Calculated properties

r2SCAN meta-GGA gives InAg4Sn (space group C2/m, no. 12) (at the lattice parameters of AuAg4Sn) a lowest q = 0 optical phonon frequency ν_opt (minus sign if imaginary) of 61.35 1/cm.
r2SCAN meta-GGA gives BaBi2ZrO6 (space group R-3) (at 4.5 GPa) (remark: without LO-TO splitting) a maximum zone-center phonon frequency (no LO-TO splitting) of 669 1/cm.
r2SCAN meta-GGA predicts that calcium dicarbide-II has a Hill shear modulus of 18.55 GPa, a Hill-averaged Young's modulus of 50.13 GPa, a ν (Hill average) of 0.351, a polycrystalline longitudinal sound velocity of 6.069 km s⁻¹ and an isotropic aggregate V_S of 2.907 km s⁻¹.
DFT (PBEsol) predicts that KZrNO5 (space group C2/c, no. 15) (remark: doubtful) has a harmonic average of the effective mass of holes over crystal directions of 2.134 m_e.
EAM (force field) gives ZrAuAg2 (space group I-4m2) (remark: doubtful: it relaxed to a cell whose proportions differ from the given one's by over 8%) a Hill shear modulus of 23.94 GPa, a Hill-averaged Young's modulus of 67.24 GPa, a C11 of 130.8 GPa, a C12 of 99.17 GPa, a C13 of 119.2 GPa and a C33 of 142.6 GPa.
PET-MAD-S 1.6 (machine-learned potential) gives Ag2CuPSe4 (space group I-4, no. 82) a lowest q = 0 optical phonon frequency ν_opt (minus sign if imaginary) of 14.76 1/cm.
HSE06 hybrid DFT predicts that Mg6CdZnS8 (space group P4/mmm) has a theoretical direct gap E_g,dir of 1.864 eV and a harmonic average of the effective mass of holes over crystal directions of 0.398 m_e.
DD-PBE0 gives YAl2GaN4 (space group Pmm2) a theoretical direct gap E_g,dir of 3.906 eV.